r2SCAN with HSE06 band edges run on wurtzite AlN (P63mc), interstitial Pt (remark: a lower state may be missing; such peaks were too low in GaN) finished: emission peak energy for radiative electron capture in charge state +1 = 2.65 eV
ωB97X-D3(BJ) run on gaseous SeH(NHMe)⁻, doublet, in loosely held pieces, anion of: hydrido(methylamido)selenium finished: zero-point vibrational energy = 1.534 eV, lowest harmonic vibrational wavenumber = 57 1/cm, highest harmonic vibrational frequency = 3290 1/cm
ωB97M-V//PBE0-D3(BJ) run on the gas-phase reaction Te(NiPr2)2 → Te(NiPr2) + NiPr2 (remark: not checked against measurements) finished: BDE_298 = 163.0 kJ mol⁻¹, reaction Gibbs energy, ΔrG, at T = 298 K and p = 1 bar = 101 kJ mol⁻¹, reaction Gibbs energy, ΔrG, at T = 500 K and p = 1 bar = 57 kJ mol⁻¹, reaction Gibbs energy, ΔrG, at T = 700 K and p = 1 bar = 14 kJ mol⁻¹
HSE06 on r2SCAN geometries run on amorphous InGaZnO₄ generated with a cooling rate of 3 K/ps, H atom (neighbours Zn at 1.74 Å (which has 4 O), In at 2.45 Å (5 O); nearest O at 2.28 and 2.50 Å) with the most spin in its sphere at interstitial H (charge 0; as H on metal; nearest metals Zn at 1.7 Å, In at 2.4 Å, Ga at 2.5 Å, Ga at 2.6 Å and In at 3.0 Å) (remark: a learned potential made the glass; this form is never the stable one in HSE06) finished: ¹H Fermi contact hyperfine coupling = 1023 MHz, smallest-magnitude principal value of the ¹H hyperfine tensor = 1021 MHz, ¹H hyperfine interaction along the principal axis of second-strongest coupling = 1022 MHz, principal value of A(¹H) with the largest magnitude = 1026 MHz
CCSD(T)//ωB97X-D3(BJ) run on gas-phase conversion of PtCl₂(CO)₂ to Pt(SiH₃)Cl(CO)₂ via silylation by Si₂H₆ with release of SiH₃Cl (remark: not checked against measurements; a far lower saddle may exist; its basis overbinds saddles with such heavy atoms, so the barrier is probably too low) finished: 298 K enthalpy of the transition structure for elementary step 1 of 2 on the singlet PES relative to infinitely separated reactants = 114.9 kJ mol⁻¹
PBE0-D3(BJ)//ωB97X-D3(BJ) run on gas-phase reaction Si(CH3)2(N(CH3)2)2 + SiF(OH)(OSiH3)2 → Si(CH3)2(N(CH3)2)(OSiF(OSiH3)2) + HN(CH3)2, second reactant: a molecular model of a silanol beside a fluoride; surface modeled: silica (remark: not checked against measurements; part of the path wasn't followed, so the barrier may be higher) finished: ΔH‡(298 K) relative to separated reactants on the singlet surface = 17.7 kJ mol⁻¹
HSE06 on r2SCAN geometries run on amorphous Ga-Zn oxide (Ga:Zn = 1:2), Zn atom (bonded to 4 O; 3.85 Å from the defect) at an O vacancy holding one H (charge +1; as H on metal; the missing O was bonded to 2 Ga and 1 Zn; nearest metals Ga at 1.7 Å, Zn at 2.9 Å, Ga at 3.0 Å, Zn at 3.4 Å and Zn at 3.4 Å) (remark: such values missed their lab check; a learned potential made the glass; the sign means little, as η is near 1) finished: ⁶⁷Zn C_Q = -21.0 MHz
r2SCAN-D4//PBE0-D3(BJ) run on gas-phase reaction SnMe3(NMe2) → SnMe3 + NMe2 (remark: not checked against measurements) finished: BDE_298 = 236.7 kJ mol⁻¹